DFT results

Crystal	Symmetry	Case	Functional	Remark	Result
BaSn2Te3	Pmc21	-	PET-MAD-S 1.6 (machine-learned potential)	without LO-TO splitting	highest zone-center phonon frequency 148 cm⁻¹
S1 Zr1	P4/nmm, tetragonal	Zr-site Pb (Pb_Zr), substitution level 1/16	OFR2	-	substitution energy 3.24 eV
Ba6 Pd1 Sr2	Fm-3m, cubic	neutral Sr antisite on the Ba site (Sr_Ba), 36-site supercell, all Δμ = 0 relative to the elemental phases	r2SCAN+D3(BJ)	doubtful: it includes the strain energy of another functional's geometry	formation energy -0.01 eV
Ag1 Cu2 In2 Ni1(11-20) surface	P3m1, trigonal	6.6 Å slab	PBEsol	doubtful	density of states within about 0.2 eV of the Fermi level 0.459 states/eV per atom
Ir1 Se1 Sn1(100) surface	P2_1/c, monoclinic	11.8 Å slab	r2SCAN	-	surface energy 1.18 J/m²
Hf1 S1 Se3 Ti1	-	neutral Ti monovacancy (V_Ti) in a sheet, 36-site supercell, all Δμ = 0 relative to the elemental phases	HSE06	doubtful: it includes the strain energy of another functional's geometry	formation energy 6.04 eV
La1 Si2 Sr1 Zn2(11-20) surface	P-3m1, trigonal	4.2 Å slab	r2SCAN+D4	-	surface energy 1.23 J/m²
O4 Sn1 Zr1(110) surface	C2/c, monoclinic	9.2 Å slab	LDA	doubtful: it includes the strain energy of another functional's geometry	surface energy 1.60 J/m²
Co3 Fe1 Ni3	R3m, rhombohedral	-	MEAM (force field)	-	volume 11.1 Å³ per atom
Ca2 Ga1 Mg3	R-3m, rhombohedral	Ga-site Sn (Sn_Ga), substitution level 1/4	HSE06	-	density of states within about 0.4 eV of the Fermi level 0.503 states/eV per atom
Ga2 Po1 Te3 Zn1	Cm, monoclinic	-	r2SCAN	-	hole mass (harmonic mean over directions) 0.267 m_e; energy of mixing from ZnGa2Po4 and ZnGa2Te4 in the Fmm2 structure 0.404 meV/atom
Ga4 In1 P2 Sb3(11-20) surface	R3m, rhombohedral	8.4 Å slab	r2SCAN	-	surface energy 0.54 J/m²
Cu2 La1 Lu1 O5	Cm, monoclinic	-	MACE-MPA-0 (machine-learned potential)	-	volume 13.1 Å³ per atom
Pt2 Si2 Zr1(100) surface	P4/nmm, tetragonal	3.9 Å slab	r2SCAN	-	surface energy 1.62 J/m²
Se1 Te3 W2	-	Te-site Sb (Sb_Te) (site 1 of 3) in a sheet, substitution level 1/18	r2SCAN	doubtful	work function 4.80 eV
Al6 Cu1 Ni3	P3m1, trigonal	Cu-site Zn (Zn_Cu), substitution level 1/4	r2SCAN	-	substitution energy 0.66 eV
CrIr5	Amm2	(110) surface, 3.4 Å film	r2SCAN	doubtful	work function 4.90 eV
Se3 Y2(10-11) surface	R-3c, rhombohedral	11.7 Å slab	PBEsol	-	electron affinity 3.71 eV
As2 Ga1 In3 Sb2	Amm2, orthorhombic	In-site Al (Al_In) (site 2 of 2), substitution level 1/12	r2SCAN	-	lattice constant a 4.367 Å; lattice constant b 8.801 Å; lattice constant c 12.42 Å; mean distance from the doped site to its 4 nearest neighbours 2.572 Å; change in volume per atom -1.434 %
Ga1 In2 S1 Se2	P3m1, trigonal	neutral In monovacancy (V_In) (next to 1 Ga and 3 S), cell size N_atoms = 36	HSE06+D3(BJ)	doubtful	net spin moment of the cell 0.500 μB; largest spin moment on one atom 0.050 μB
Sc3HfPd4	R-3m	(11-20) surface, 4.6 Å film	r2SCAN	doubtful	density of states within about 0.2 eV of the Fermi level 0.909 states/eV per atom
V2S	P4/nmm	-	rVV10	-	computed band gap 0.00 eV
Al3 Pt2 Sr2(001) surface	C2/m, monoclinic	6.5 Å slab	r2SCAN	-	surface energy 1.17 J/m²
Ag1 Al1	P3m1, trigonal	Al-site Zn (Zn_Al) (site 1 of 3), Zn doping level: 8.33%	mBEEF	-	density of states within about 0.4 eV of the Fermi level 0.296 states/eV per atom
Ag1 Cr1 Se3 Sn1(010) surface	Cmcm, orthorhombic	7.2 Å slab	HSE06	-	net magnetic moment 0.50 μB per atom
Au1 Ba1 Ge1 In2(100) surface	I4mm, tetragonal	4.7 Å slab	HSEsol	-	computed band gap 0.00 eV
WHg2TlF6	Immm	-	r2SCAN	-	density of states within about 0.2 eV of the Fermi level 1.553 states/eV per atom
Pt2S3Se	Cm	sheet, 2 layers	r2SCAN+D3(BJ)+SOC	doubtful	electron affinity 5.12 eV
Al6 Co2 Ni3 Ru1	I4mm, tetragonal	neutral Ni monovacancy (V_Ni) (site 2 of 3), 24-site supercell, all Δμ = 0 relative to the elemental phases	PET-OMat-S (machine-learned potential)	-	formation energy 1.59 eV
Al3 La2 Zn5	C222, orthorhombic	Al-site Si (Si_Al) (5-fold site), substitution level 1/9	r2SCAN	-	lattice constant a 6.110 Å; lattice constant b 6.109 Å; lattice constant c 10.58 Å; mean distance from the doped site to its 5 nearest neighbours 2.558 Å; change in volume per atom -0.827 %
F6 Sr1 Te1(100) surface	C2/m, monoclinic	13.4 Å slab	HSE06	-	ionization potential 7.99 eV
Ag1 O4 V1 Zn1(100) surface	I-4, tetragonal	5.1 Å slab	PET-OMat-S (machine-learned potential)	-	surface energy 0.40 J/m²